formula & symmetry & system & theory & energy of formation [eV per atom] & measured \\
\hline
intermetallic Fe₂Zn & P3̄m1 & - & r2SCAN & 0.03 & - \\
intermetallic Sc₂RuAu & Fm3̄m & - & r2SCAN+rVV10 & -0.70 & - \\
rhombohedral BaTiO3 & R3m & - & HSEsol & -3.35 & BaTiO3 (P4mm): formation enthalpy -1659.8 kJ/mol (298 K) \\
copper hafnium nitride (CuHf₆N₄) & Cmcm & - & r2SCAN & -1.47 & - \\
lithium manganese oxide (Li₆Mn₁₅O₃₂) & P1̄ & - & r2SCAN+U & -1.94 & - \\
intermetallic ZrMnPt₆ & Fm3̄m & - & r2SCAN & -0.80 & - \\
potassium lutetium zinc selenide (KLuZnSe₃) & Cmcm & - & r2SCAN & -1.59 & - \\
terbium nickel germanide (TbNiGe₂) & Cmcm & - & r2SCAN & -0.77 & - \\
cesium lanthanum cadmium selenide (CsLaCdSe₃) & Cmcm & - & r2SCAN+rVV10 & -1.65 & - \\
ordered Mg₀.₅Zn₀.₅S & I4̄2d & - & r2SCAN & -1.31 & - \\
Ta₅Ge₂As & I4/mcm & - & r2SCAN & -0.38 & - \\
zirconium titanium oxide (ZrTi₂O) & Cc & - & r2SCAN & -1.47 & - \\
intermetallic BaMg₂Bi₂ & P3̄m1 & - & r2SCANh & -0.84 & - \\
Zr3Zn5 & Cmcm & - & r2SCAN+rVV10 & -0.32 & - \\
BaSr(O2)2 & P1 & no spin & r2SCAN0 & -2.04 & - \\
scandium hafnium nitride (ScHf₂N₂) & Immm & - & r2SCAN & -1.59 & - \\
Tb₅SiSe₅ & C2/m & - & r2SCAN+rVV10 & -1.99 & - \\
sodium cobalt boride (NaCo₂B₂) & I4/mmm & - & r2SCAN & 0.01 & - \\
lanthanum scandium oxide (La₃ScO₆) & Ia3̄ & - & r2SCAN & -3.64 & - \\
CaThMn4Ge4 & Cmmm & - & r2SCAN & -0.54 & - \\
Ag₃PS₄ & Pmn2₁ & - & r2SCAN+rVV10 & -0.25 & - \\
hafnium titanium nitride (HfTi₄N₄) & I4/m & - & PBEsol & -1.76 & - \\
manganese tin telluride (MnSn₁₅Te₁₆) & Im3̄m & - & r2SCAN+rVV10 & -0.29 & - \\
Ga₃Tc(NO₂)₄(NO₃)₁₆ & I4̄ & - & r2SCAN+rVV10 & -0.44 & - \\